Calculated properties

[r²SCAN-D4//PBE0-D3(BJ)] gas-phase reaction MoF4 + NH3 → MoF3(NH2) + HF (remark: not checked against measurements; the saddle lies below the separated products; the barrier from the reactants' complex may be much higher): enthalpy of activation at 298 K (one step, relative to separated reactants) = 16.8 kJ mol⁻¹